DFT results

compound, space group, system, theory, remark, result
ORb2, No. 166, "(11-20) surface plane, 6.3 Å slab", HSE06, "doubtful: the cells may differ in a second way, such as a distortion that only some of them made, so their differences needn't come from the stated change", conduction band minimum below the vacuum level 1.29 eV
InBi2Te4, R-3m, "sheet, 1 layer", SCAN+rVV10, doubtful: it includes the strain energy of another functional's geometry, E_form -0.13 eV/atom